First-principles data

## BeSiP2 [Amm2]
PET-OMat-S (machine-learned potential) results
bulk modulus: 87 GPa

## ZnTa2O6 [C2], +2.4% biaxial strain in the (001) plane
r2SCAN results
longest distance from O to its first shell of neighbours: 2.167 Å
strain normal to the (001) plane: -2.120 %

## Ni3Mn2 [R-3m], -2.4% (10-10) biaxial strain
PET-OMat-S (machine-learned potential) results
energy relative to the unstrained cell: 15.45 meV/atom
mean in-plane stress, positive in tension: -9.845 GPa

## Al2GeS [I-42d], at p = 2 GPa
HSE06 results
lattice constant a: 5.512 Å
lattice constant c: 11.22 Å
density: 3.092 g/cm³
mean distance to the nearest neighbour: 2.399 Å
shortest distance from S to its first shell of neighbours: 2.397 Å
longest distance from S to its first shell of neighbours: 2.397 Å

## TiTa2Ge [Cmcm]
r2SCAN results
density of states within about 0.2 eV of the Fermi level: 0.678 states/eV per atom
shear modulus (Hill average): 56.11 GPa
Young's modulus (Hill average): 152.5 GPa
Poisson's ratio (Hill average): 0.359
longitudinal speed of sound in a polycrystal: 4.593 km/s
transverse speed of sound in a polycrystal: 2.155 km/s

## LaBaNaBr6 [P3]
PET-MAD-S 1.6 (machine-learned potential) results
volume: 31 Å³/atom

## K2MoBr5I [I4mm]
r2SCAN results
density: 3.818 g/cm³
mean distance to the nearest neighbour: 2.815 Å
lattice constant a: 7.299 Å
lattice constant c: 11.44 Å
mean distance from the K site to its 12 nearest neighbours: 3.790 Å

## HgS [R3m]
PBEsol results
lattice constant a: 4.165 Å
lattice constant c: 61.19 Å
density: 7.565 g/cm³
mean distance to the nearest neighbour: 2.549 Å
measured: HgS (P3121): density = 8.09 g/cm³ (vermilion)